{"compound": "Mg3Hf2TiIr3Ga3", "space_group": "#44", "system": "+3.6% (001) biaxial strain", "method": "DFT-r2SCAN", "cell parameter a [Å]": 4.625, "b-axis lattice constant [Å]": 13.86, "lattice parameter c [Å]": 6.036, "ρ_calc [g cm⁻³]": 10.84, "average nearest-neighbor distance [Å]": 2.711, "shortest Mg–X distance (X in the first shell) [Å]": 2.658}
{"compound": "MgAl5", "space_group": "#1", "method": "DFT-HSE06", "calculated E_g [eV]": 0.0}